First-principles data

Crystal & System & Theory & Remark & Energy of the segregated solute minus that of the solute on a substitutional site in bulk RuAl [eV] \\
\hline
Zn substituting for Ru at the Σ5 (310)[001] symmetric tilt grain boundary in RuAl with the CsCl structure & substituting for Ru 1.2 Å from the boundary plane, one solute atom per 0.84 nm² & r2SCAN & not checked against measurements & 0.48 \\